Calculated properties

[GGA-PBEsol] La5OSi3 in Fmmm, Vac_La^0 (17-fold site), supercell size: 36 atoms: density of states within about 0.4 eV of the Fermi energy = 0.714 states/eV per atom
[GAM] YNbSi in P4/nmm: density of states within about 0.4 eV of the Fermi energy = 0.801 states/eV per atom
[r²SCAN] Hf2TaCo4Ge2Si2 in Imm2: density of states within about 0.4 eV of the Fermi energy = 0.553 states/eV per atom, mixing enthalpy with respect to Immm Ta3Co4Ge2Si2 and Immm Hf3Co4Ge2Si2 = -14.36 meV/atom
[r²SCAN] OZr3 in P6322, Co_Zr, 1/18 substitution: density of states within about 0.4 eV of the Fermi energy = 0.640 states/eV per atom, near-E_F spin polarization = 0.18 %, total spin magnetic moment of the cell = 1.278 Bohr magnetons, maximum spin magnetic moment on a single atom = 1.739 Bohr magnetons
[mBEEF] TaTi5 in P-62m, Mo_Ta, 1/6 substitution: density of states within about 0.4 eV of the Fermi energy = 1.355 states/eV per atom
[GGA-PBEsol] GeHfRu2 in Fm-3m, Al_Ge, 1/8 substitution: density of states within about 0.4 eV of the Fermi energy = 0.298 states/eV per atom
[r²SCAN] InSr2Zn7 in P-4m2: density of states within about 0.4 eV of the Fermi energy = 0.446 states/eV per atom
[GGA-PBEsol] Al2B2Fe in P4/mbm, Cd_Al, 1/16 substitution: density of states within about 0.4 eV of the Fermi energy = 0.383 states/eV per atom, maximum spin magnetic moment on a single atom = 0.000 Bohr magnetons